A Zn atom (bonded to 4 O; 3.00 Å from the defect) at an O vacancy (charge 0; the missing O was bonded to 1 In and 3 Zn; nearest metals In at 1.5 Å, Zn at 1.8 Å, Zn at 1.9 Å, Zn at 2.6 Å and Zn at 3.0 Å) in amorphous In-Ga-Zn-O (In:Ga:Zn = 5:1:6) was studied in r2SCAN meta-GGA (remark: such values missed their lab check; a learned potential made the glass), where its ⁶⁷Zn NMR quadrupolar coupling parameter C_Q equals 13.9 MHz and its EFG asymmetry parameter η equals 0.50.

A Zn atom (bonded to 4 O; 3.69 Å from the defect) at interstitial H (charge -1; as a hydroxyl; nearest metals In at 2.3 Å, Zn at 2.4 Å, Zn at 2.6 Å, In at 2.7 Å and Zn at 2.7 Å) in a-In-Zn-O (cation ratio In:Zn = 1:3) was studied in LAK on r2SCAN geometries (remark: such values missed their lab check; a learned potential made the glass; it may ionize in a larger cell; metals trap two of the electrons, and in HSE06 such forms are almost never as stable as charge +1), where its ⁶⁷Zn NMR quadrupolar coupling parameter C_Q equals 18.4 MHz.

Within LAK on r2SCAN geometries, a Zn atom (bonded to 4 O; 3.76 Å from the defect) at interstitial H (charge +1; as a hydroxyl; nearest metals Ga at 2.2 Å, Zn at 2.3 Å, Zn at 2.4 Å, In at 3.1 Å and Ga at 3.1 Å) in reduced-density amorphous InGaZnO4 (ρ = 4.75 g cm⁻³) (remark: such values missed their lab check; a learned potential made the glass; includes a lasting rearrangement of the glass) is found to have a ⁶⁷Zn NMR quadrupolar coupling parameter C_Q of 43.3 MHz.

Within HSE06 on r2SCAN geometries, a Zn atom (bonded to 3 O and 1 H; to 4 O without the defect; 1.73 Å from the defect) at an O vacancy holding one H (charge +1; as H on metal; the missing O was bonded to 4 Zn; nearest metals Zn at 2.1 Å, Zn at 2.3 Å, Zn at 2.4 Å, Zn at 2.6 Å and Zn at 3.3 Å) in amorphous In-Ga-Zn-O (In:Ga:Zn = 1:1:4) (remark: such values missed their lab check; a learned potential made the glass; includes a lasting rearrangement of the glass) is found to have a ⁶⁷Zn NMR quadrupolar coupling parameter C_Q of -18.2 MHz.

Within LAK on r2SCAN geometries, a Zn atom (bonded to 4 O; 2.68 Å from the defect) at interstitial H (charge -1; as a hydroxyl; nearest metals Ga at 2.3 Å, Ga at 2.4 Å, Zn at 2.6 Å, Zn at 2.6 Å and Zn at 2.6 Å) in amorphous In-Ga-Zn oxide (In:Ga:Zn = 2:1:1) (remark: such values missed their lab check; a learned potential made the glass; it may ionize in a larger cell; metals trap two of the electrons, and in HSE06 such forms are almost never as stable as charge +1) is found to have a ⁶⁷Zn NMR quadrupolar coupling parameter C_Q of 19.6 MHz.

Within r2SCAN meta-GGA, a Zn atom (bonded to 3 O; to 4 O without the defect; 1.60 Å from the defect) at an O vacancy holding one H (charge -1; as H on metal; the missing O was bonded to 2 In and 2 Zn; nearest metals Zn at 1.6 Å, In at 1.9 Å, Zn at 2.3 Å, In at 2.8 Å and Zn at 3.5 Å) in amorphous In-Ga-Zn-O (In:Ga:Zn = 1:1:2) (remark: such values missed their lab check; a learned potential made the glass; metals trap two of the electrons, and in HSE06 such forms are almost never as stable as charge +1) is found to have a ⁶⁷Zn NMR quadrupolar coupling parameter C_Q of -13.9 MHz and an EFG asymmetry parameter η of 0.66.

Within LAK on r2SCAN geometries, a Zn atom (bonded to 4 O; 3.00 Å from the defect) at an O vacancy (charge 0; the missing O was bonded to 1 In and 2 Zn; nearest metals Zn at 1.6 Å, Zn at 1.7 Å, In at 1.9 Å, Zn at 3.0 Å and Zn at 3.0 Å) in amorphous In-Ga-Zn-O (In:Ga:Zn = 1:3:6) (remark: such values missed their lab check; a learned potential made the glass) is found to have a ⁶⁷Zn NMR quadrupolar coupling parameter C_Q of -16.5 MHz.

A Zn atom (bonded to 4 O at 1.93 to 2.06 Å) in amorphous In-Ga-Zn-O (In:Ga:Zn = 1:2:1) (quenched structure 1, no defects) was studied in r2SCAN meta-GGA (remark: such values missed their lab check; a learned potential made the glass), where its ⁶⁷Zn NMR quadrupolar coupling parameter C_Q equals -20.8 MHz and its EFG asymmetry parameter η equals 0.39.

A Zn atom (bonded to 4 O; 2.89 Å from the defect) at interstitial H (charge -1; as H on metal; nearest metals Zn at 1.7 Å, Zn at 1.8 Å, In at 2.8 Å, Zn at 2.9 Å and Zn at 3.1 Å) in a-In-Zn-O (cation ratio In:Zn = 1:1) was studied in LAK on r2SCAN geometries (remark: such values missed their lab check; a learned potential made the glass; usually not the lowest form at this charge), where its ⁶⁷Zn NMR quadrupolar coupling parameter C_Q equals 15.9 MHz.

Within LAK on r2SCAN geometries, a Zn atom (neighbours O at 1.88, 1.90 and 1.90 Å; nearest metal Zn at 2.83 Å; 2.55 Å from the defect) at an O vacancy (charge +2; the missing O was bonded to 3 In and 1 Zn; nearest metals In at 2.3 Å, Zn at 2.5 Å, In at 2.7 Å, In at 3.2 Å and In at 3.3 Å) in amorphous In-Zn oxide (In:Zn = 1:2) (remark: such values missed their lab check; a learned potential made the glass) is found to have a ⁶⁷Zn NMR quadrupolar coupling parameter C_Q of 56.4 MHz and an EFG asymmetry parameter η of 0.16.